First-principles data

crystal	symmetry	functional	result
AlZn2PdSc4	R-3m	r²SCAN	Sc 3d PDOS at E_F (states/eV/Sc atom) 0.74; Pd 4d PDOS at E_F (states/eV/Pd atom) 0.17; Zn 3d PDOS at E_F (states/eV/Zn atom) 0.014; Al 3p PDOS at E_F (states/eV/Al atom) 0.24
Al3ZnPd4La2	P-4m2	r²SCAN	E_form -0.83 eV per atom